DFT results

With SevenNet-0 (machine-learned potential), we obtain for LaYMo2N6 in Amm2 (-0.75% biaxial strain in the (010) plane) a volume of 14.5 Å³ per atom. Calculations on ScGa2 in #63 with DFT (PBEsol) (remark: without LO-TO splitting) yield a highest zone-center phonon of 273 cm⁻¹. Calculations on YCd2 in P6/mmm with DFT (PBEsol) yield a phonon-limited resistivity at 300 K of 25.6 μΩ cm. Calculations on YSc2GaN4 in #25 with r2SCAN meta-GGA (remark: without LO-TO splitting) yield a highest zone-center phonon of 639 cm⁻¹. Calculations on Au2HgGeTe4 in #121 (uniaxial ε_[100] = +1%, ε_⊥ = 0) with AM05 yield a density of states within about 0.2 eV of the Fermi level of 0.154 states/eV per atom. With r2SCAN meta-GGA, we obtain for VTaRh6 in P4/mmm a resistivity from phonons at 300 K (in the basal plane) of 10.33 μΩ cm, a resistivity from phonons at 300 K (along c) of 10.16 μΩ cm, an electron-phonon coupling constant λ of 0.271 and an electrons' mean free path at 300 K of 11.13 nm. Calculations on ordered CrS1.5Se0.5 in #156 (under an applied pressure of 4 GPa) with r²SCAN+D3(BJ) (remark: without LO-TO splitting) yield a highest zone-center phonon of 522 cm⁻¹. With HISS, we obtain for Cu3O in #162 (under an applied pressure of 3 GPa) (remark: doubtful) a calculated smallest direct gap of 1.324 eV. Calculations on Ta10VCr in C2/m with r²SCAN+rVV10 yield a density of states within about 0.4 eV of the Fermi level of 1.220 states/eV per atom. Calculations on NiAuCu2 in #160 with AM05 (remark: doubtful) yield a magnetic moment of 0.08 μB per atom. Calculations on Ba3GeO5 in P-43m with rVV10 yield an electron effective mass of 0.39 electron masses. With HSE06+BSE, we obtain for SrPbV2O8 in #147 (in the SrGeV2O8 lattice) a binding energy of the lowest direct exciton of 0.986 eV, an energy of the lowest bright exciton of 3.307 eV and a refractive index at 589 nm with excitons of 2.199. With r2SCAN meta-GGA, we obtain for Co2NiSi3P6 in #5 (+2.4% biaxial (010) strain at constant perpendicular cell length) a mean distance to the nearest neighbour of 2.216 Å, a shortest distance from Ni to its first shell of neighbours of 2.224 Å and a longest distance from Ni to its first shell of neighbours of 2.225 Å. With HSE06 hybrid DFT, we obtain for Sr2IrH5 in #107 (ε_[001] = +2.4%, uniaxial) a mean transverse strain of -0.460 %. With rev-vdW-DF2, we obtain for La4Pt2Cu3Ag3 in #42 (remark: doubtful: it includes the strain energy of another functional's geometry) a formation energy of -0.49 eV per atom. Calculations on SrSe in P63/mmc with PET-OMAD-S (machine-learned potential) yield an elastic constant C44 of 28.86 GPa, a Poisson's ratio (Hill average) of 0.244, a longitudinal speed of sound in a polycrystal of 4.156 km/s, a transverse speed of sound in a polycrystal of 2.418 km/s and an elastic Debye temperature of 256.6 K.